C5H8N4O4 (space group Cc) by optB88-vdW -> mean electron effective mass 4.51 m_e
NbY3O7 (space group Pnma) by LDA -> hole mass (harmonic mean over directions) 2.839 m_e
PbIn4Ge3Te4 (space group Pm), +1.5% (001) biaxial strain by BEEF-vdW -> volume 36.8 Å³/atom
Ga2In4Sb3As3 (space group P-4m2) by HSE06 -> computed smallest direct gap 0.164 eV